[LDA] antipolar orthorhombic (Pbca) Hf0.5Zr0.5O2 with La on 6.25% of the cation sites, Al on 6.25% of the cation sites and compensating vacancies on 3.12% of the O sites, stress-free, one quasi-random Hf14Zr14La2Al2O62 cell (remark: not checked against measurements): smallest of the three pseudocubic lattice parameters = 5.008 Å, length of the middle pseudocubic axis = 5.060 Å, length of the longest pseudocubic cell edge = 5.146 Å
[B3LYP-D4/C-PCM] first intermediate in the aqueous oxidation of the Ge-Si bond of Ge(OH)3-SiH3 (a cluster model of SiGe) by HO2⁻, 3 further explicit waters, etchant at 1 mol/L, multistep oxidation; at this point: with the bond whole: Ge–Si distance to the leaving group = 2.442 Å
[r²SCAN on r²SCAN+rVV10 geometries] Ru(0001)-(2×2) with 0.25 ML of O in hcp sites, surface Ru atom (bonded to 9 Ru, and to Cl of the adsorbate; 1.2 Å below the adsorbate-free surface's top heavy atom) beside intact adsorbed Si(nPr)Cl3, surface coverage 0.99 nm⁻² (remark: at best metastable, as a reacted form is lower): Bader atomic charge q(Ru) in the electronic ground state = 0.05 e, Ru Bader charge (core-hole state, incl. hole charge) = -0.23 e
[PBEsol ΔSCF on r²SCAN+rVV10 geometries] Mo(110)-(2×1) with 0.5 ML of O in threefold hollow sites, C atom (in C2H5; bonded to 2 H and C, and to 2 Mo of the surface) of reacted ZnEt2 (split into C2H5Zn (on Mo) and C2H5 (on Mo)), surface coverage 0.89 nm⁻² (remark: not checked against measurements; other products may be lower): core-level C 1s binding-energy shift (relative to C bonded to 2 H, C and Zn in gaseous ZnEt2, after adding the adsorbate-free surface's work function) = -0.81 eV
[r²SCAN ΔSCF on r²SCAN+rVV10 geometries] ZnO(0001) (wurtzite, hydroxylated, 5.6 bridging OH/nm²), surface O atom (bonded to H and Zn, and to In of the adsorbate; donating an H bond to O; 0.6 Å above the adsorbate-free surface's top heavy atom) beside the adsorbed product of the step O-InMe2* + H2O → O-InMe(OH)* + CH4 (earlier: InMe3 binds at O-H and loses Me as CH4), surface coverage 0.92 nm⁻² (remark: its lab check passed, but had no case like this; the slab has an unscreened polarization field; the slab's own field lowers the top's lines by roughly 0.2 eV against the substrate's; the product may have lower forms): O 1s BE (vs. E_vac of the adsorbate-free surface, one-point calibration to experiment) = 534.53 eV, O 1s CLS relative to the substrate component = 1.26 eV, initial-state part of BE(O 1s) − BE(substrate O 1s) = 0.25 eV
[PBEsol] Cu(100)-supported Ag5 cluster, unreacted adsorbed state (remark: the same calculation in r2SCAN+rVV10 missed its lab check; a larger cell may hold a lower, longer shape): energy of the heaped or upright form less the flat-lying form = 0.64 eV
[r²SCAN+rVV10] AlN (wurtzite), Lu content 8.33% of cation sites, (0001) film, -1% biaxial strain, Al44Lu4N48 SQS cell, homogeneous polarization switching via the h-BN-like structure (remark: not checked against measurements): transition-state energy for polarization switching, relative to the initial polar state = 481.6 meV per formula unit, energy of the switched state referenced to the as-built state, dopants staying on the same sites = 0.3 meV per formula unit, Psp (half the switching charge along c) = 133.2 μC/cm2
[r²SCAN-D4//ωB97X-D3(BJ)] gaseous MoCp2(OMe)2, name: bis(cyclopentadienyl)dimethoxomolybdenum (remark: not checked against measurements; a ground state's spin is unsure): adiabatic electron affinity (rearranged anion) = 0.77 eV, vertical detachment energy of the rearranged anion = 1.71 eV
[optB88-vdW//r²SCAN+rVV10] a-Si3N4 with an areal density of 4.3 per nm² for NH2 and 4.3 per nm² for NH, reaction N-H* + Hf(MeCp)2Me2 → N-Hf(MeCp)2Me* + CH4 (Hf(MeCp)2Me2 = dimethylbis(methylcyclopentadienyl)hafnium), 2.33 nm² supercell (remark: r2SCAN+rVV10 missed its lab check on barriers; its edge-sharing tetrahedra may be unusually reactive; one patch of a glass that a learned potential made; the slab has a lower form): energy barrier with respect to the adsorbed state = 1.01 eV, ETS − E(separated reactants) = 0.01 eV
[rev-vdW-DF2] H–Si(111) (one Si–H bond per surface Si), band of the N-C stretch of CH3 bonded to N (mixed with the C-C stretch of CH3 bonded to C; 3 modes per cell) at the reacting site after the step Si-H* + Hf(NEtMe)4 → Si-Hf(NEtMe)3* + HNEtMe, cell area 1.2 nm² (remark: not checked against measurements; the product may have lower forms): integrated IR absorption intensity per cell, polarised along the surface normal = 7.2 km/mol
[HSE06] B33 ZrAl (remark: not checked against measurements): areal ballistic conductance for transport normal to the (001) plane = 0.399 ×10¹⁵ S/m², areal ballistic conductance for transport normal to the (100) plane = 0.808 ×10¹⁵ S/m², areal ballistic conductance for transport normal to the (010) plane = 0.386 ×10¹⁵ S/m², areal ballistic conductance for transport normal to the (110) plane = 0.784 ×10¹⁵ S/m², areal ballistic conductance for transport normal to the (101) plane = 0.708 ×10¹⁵ S/m², areal ballistic conductance for transport normal to the (011) plane = 0.399 ×10¹⁵ S/m²
[PBE0-D3(BJ)] gas-phase reaction SeMe(iPr) → SeMe + iPr: bond dissociation energy at 298 K (as an enthalpy) = 240.6 kJ mol⁻¹, entropy change of the reaction at 298 K and 1 bar = 175 J/(mol K)
[PBE0-D3(BJ) on r²SCAN+rVV10 geometries] hydrogenated amorphous silicon carbonitride (a-SiCN:H, 39 at.% H, Si36N22C28H54 cell), reaction Si-CH3 + H2S → Si-SH + CH4 of one molecule with one Si-CH3 bond, at one 1.88 Å Si–C linkage selected for a low-energy saddle point, target Si bonded to 1 N and 3 C, leaving C to 3 H and 1 Si, with Si–C–X angles of 106°, 112° and 116° (remark: the same calculation in r2SCAN+rVV10 missed its lab check on reaction energies; the glass is a bond-switching model): reaction energy (relative to the gas-phase molecule and pristine glass, by-product in the gas phase, negative if exothermic) = -0.88 eV
[r2SCAN] P63mc 4H-SiC with 6.25% Sb occupancy of the C sublattice (3.0×10²¹ cm⁻³), ordered neutral h-site dopants, 4 Si neighbors, undoped-host lattice (r2SCAN), site sym. 3m, w/o SOC (remark: not checked against measurements; another form is close in energy, and other methods may prefer it; the valence band edge is ill-defined): computed mean energy of the lowest majority-spin impurity band in the gap (above the valence band edge) = 0.15 eV, computed bottom of the lowest majority-spin impurity band in the gap (above the valence band edge) = -0.26 eV, computed top of the lowest majority-spin impurity band in the gap (above the valence band edge) = 0.88 eV, occupancy of the lowest majority-spin impurity band in the band gap = 100 %, share on Sb of the lowest majority-spin impurity band in the gap = 34 %, share on Sb's neighbors of the lowest majority-spin impurity band in the gap = 16 %
[transition-state theory with Eckart tunneling on r²SCAN-D4//ωB97X-D3(BJ) (ωB97X-V for some structures)] gas-phase reaction MoOF4 + SiH3OH → Mo(OSiH3)(OH)F4, second reactant: a molecular model of a lone silanol, in its smallest model; surface modeled: silica (remark: not checked against measurements): log10 of the bimolecular rate constant in cm³/(molecule·s) at 100 °C (high-pressure limit) = -23.4, log10 of the bimolecular rate constant in cm³/(molecule·s) at 200 °C (high-pressure limit) = -21.7, log10 of the bimolecular rate constant in cm³/(molecule·s) at 300 °C (high-pressure limit) = -20.5, log10 of the bimolecular rate constant in cm³/(molecule·s) at 400 °C (high-pressure limit) = -19.6
[HSE06] aluminum nitride, carbon incorporated on the nitrogen sublattice neighboring titanium incorporated on the aluminum sublattice, lowest-energy configuration for each charge state (remark: not checked against measurements): formation energy relative to the unstrained crystal at -1.5% hydrostatic volume strain, charge +1, Fermi energy at the valence band edge = 116 meV, formation energy relative to the unstrained crystal at +1.5% hydrostatic volume strain, charge +1, Fermi energy at the valence band edge = -112 meV, strain-induced shift in formation energy under -2% in-plane biaxial strain on (001), q = +1, EF = E_VBM = 249 meV, strain-induced shift in formation energy under +2% in-plane biaxial strain on (001), q = +1, EF = E_VBM = -236 meV, strain-induced shift in formation energy for the lowest-energy defect orientation, uniaxial stress along [100], -1% strain, q = +1, EF = E_VBM = 38 meV, strain-induced shift in formation energy for the lowest-energy defect orientation, uniaxial stress along [100], +1% strain, q = +1, EF = E_VBM = -41 meV
[binary-encounter-Bethe (BEB) theory on Hartree-Fock orbitals with an ωB97M-V threshold] gaseous IrO2H, name: hydridodioxoiridium (remark: not checked against measurements; Hartree-Fock's electronic state may differ from DFT's): total electron ionization cross section at 100 eV = 7.23 Å², total electron ionization cross section at 200 eV = 6.24 Å², total electron ionization cross section at 500 eV = 3.93 Å², total electron ionization cross section at 1000 eV = 2.45 Å²
[RPBE//rev-vdW-DF2] MoOBr4* → MoOBr3* + Br* on the Si-terminated Mo3Si(110) surface: activation barrier relative to the adsorbed reactant = 0.06 eV, saddle-point energy with respect to the gaseous reactant = -1.82 eV
[rev-vdW-DF2] P_S defect in a free-standing 1T-PtS2 monolayer (remark: not checked against measurements): formation energy when neutral (from black P and α-S) = 1.07 eV
[ωB97M-V//ωB97X-D3(BJ)] gas-phase dissociation SnMe3(O2CH)⁺ → SnMe2(O2CH) + CH3⁺ (remark: not checked against measurements): energy change on dissociation at 0 K = 4.13 eV
[PBE0-D3(BJ)//ωB97X-D3(BJ)] gas-phase dissociative ionization e⁻ + ZnEt(NEtMe) → ZnEt⁺ + NEtMe + 2 e⁻ (remark: not checked against measurements): thermochemical threshold at 0 K = 9.77 eV
[r2SCAN] zinc-blende silicon carbide, cadmium incorporated on the silicon sublattice (remark: the spin is unsure): number of unpaired electrons per defect of charge +1 = 3, number of unpaired electrons per defect of charge 0 = 2, number of unpaired electrons per defect of charge -1 = 1, number of unpaired electrons per defect of charge -2 = 0.0, Cd site-projected magnetic moment inside the PAW augmentation sphere, defect charge 0 = 0.14 μ_B, Cd site-projected magnetic moment inside the PAW augmentation sphere, defect charge -1 = 0.07 μ_B
[scalar-relativistic r²SCAN] lithium–tantalum neutral-atom pair in isolation, lowest-energy electronic solution found, vs. two non-interacting atoms (remark: not checked against measurements; lacks spin-orbit coupling, which matters here): pair potential V(r) at r = 2.2 Å = -0.774 eV
[BEEF-vdW + harmonic transition-state theory on rescaled rev-vdW-DF2 geometries and vibrations] inward migration of H at the C54-TiSi2(111) surface with Si termination, axes a < b < c, the most weakly bound atom of an adsorbed layer of 10.3 H atoms/nm² (7 per cell), with the others left on the surface, from its most stable site on the surface to that up to 2.15 Å deep, no tunneling (remark: not checked against measurements; the clean surface is partly reconstructed; the shallow and deep sites lie at nearly one depth; the layer reconstructs the surface, and other reconstructions may be lower): base-10 logarithm of the rate constant in s⁻¹ at 200 °C = 0.9, base-10 logarithm of the rate constant in s⁻¹ at 300 °C = 3.1, base-10 logarithm of the rate constant in s⁻¹ at 400 °C = 4.6
[optB88-vdW on rev-vdW-DF2 geometries] clean silver (111) surface, ordered monolayer of the carboxylic acid C9H18O2 (R-COOH → RCOO* + ½ H2, R = octyl), packing density 4.63 molecules/nm², 1 per supercell (remark: not checked against measurements): ΔE_rxn per molecule (vs uncoated surface + gas, negative if favourable) = -1.21 eV
[r²SCAN+rVV10] Zn adatom on freestanding 1H-MoS2 (monolayer) with one Mo atom substituted by Re, at the saddle point for penetration through the sheet: minimum Zn–Mo distance = 2.62 Å, sheet deformation energy = 6.26 eV
[r2SCAN] Ta3N5 [Cmcm], Na on Ta's site, on the 4c site with 6 N neighbours at a mean 2.08 Å: sodium Bader net charge at a total defect charge of 0 = 0.84 e, sodium Bader net charge at a total defect charge of -4 = 0.84 e
[r²SCAN-D4//ωB97X-D3(BJ)] gaseous MoCpMe(CO), name: carbonyl(cyclopentadienyl)(methyl)molybdenum (remark: a ground state's spin is unsure): Eel(S = 0) − Eel(S = 1) = 0.21 eV, electronic energy of the quintet relative to the triplet = 0.34 eV
[ωB97X-D3(BJ)] gaseous Rh(iPr-amd)(CO), name: carbonyl(N,N'-diisopropylacetamidinato)rhodium: Hirshfeld partial charge on rhodium = 0.20 e, Hirshfeld charge on the N,N'-diisopropylacetamidinato ligand = -0.09 e, net Hirshfeld charge on coordinated CO = -0.12 e
[HSE06 + transition-state theory with r²SCAN prefactors] an O vacancy in amorphous Ga2O3, 180-atom sample no. 2 (remark: a learned potential made the glass; not checked against measurements): common logarithm of the defect's effective diffusion coefficient in cm² s⁻¹, 100 °C, EF = EC, trapping at charge 0 included = -33.7, common logarithm of the defect's effective diffusion coefficient in cm² s⁻¹, 200 °C, EF = EC, trapping at charge 0 included = -26.7, common logarithm of the defect's effective diffusion coefficient in cm² s⁻¹, 300 °C, EF = EC, trapping at charge 0 included = -22.2, common logarithm of the defect's effective diffusion coefficient in cm² s⁻¹, 400 °C, EF = EC, trapping at charge 0 included = -19.0
[HSE06 on r²SCAN geometries] cubic indium arsenide [F-43m], perfect screw dislocation, Burgers vector 1/2⟨110⟩, line along ⟨110⟩, core structure: glide set, reconstructed with a double period, dipole array with cores 21 Å apart (remark: not checked against measurements): total dislocation energy per unit length, core plus elastic = 0.624 eV/Å
[PBEsol] α-PbO2-type TiO2 with 1 Sc for Ti and 1 Cl for O in 8 formula units, lowest arrangement found, stress-free (remark: the same calculation in r2SCAN+rVV10 missed its lab check; these methods wrongly put other TiO2 phases below rutile; the α-PbO2-type cell's phonons weren't tested): relative energy (rutile = 0) = 33.0 meV per formula unit